Calculated properties

At the transition-state theory on r2SCAN+rVV10 level, the reaction C4H7O2* + H* → C3H8 + CO2* at a full inhibitor layer of butanoic acid (bound by nPrCOOH + OH* → C4H7O2* + H2O; 5.0 per nm²) on amorphous HfO2 with 6.7 OH per nm² (1.19 nm² cell) (remark: this method missed its lab check on layers' densities and losses; one patch of a glass that a learned potential made; with estimated vibrations) shows a log10 of the forward pre-exponential factor (in s⁻¹) at 250 °C of 13.5 and a base-10 logarithm of the forward rate constant in s⁻¹ at 250 °C of -15.3.
At the transition-state theory on r2SCAN+rVV10 level, the reaction C2H3O2* → C2H3O* + O* at a full inhibitor layer of acetic acid (bound by AcOH → C2H3O2* + ½ H2; 6.7 per nm²) on bare Cu(111) (1.48 nm² cell) (remark: this method missed its lab check on layers' densities and losses) shows a log10 of the forward pre-exponential factor (in s⁻¹) at 250 °C of 13.2 and a base-10 logarithm of the forward rate constant in s⁻¹ at 250 °C of -8.8.